layered hexagonal (held flat) AlN with La on 8.33% of the cation sites, clamped to the wurtzite phase's (0001) plane at -3% biaxial strain, one quasi-random Al44La4N48 cell | DFT-LDA (remark: not checked against measurements) | energy relative to the wurtzite film: 580.5 meV per formula unit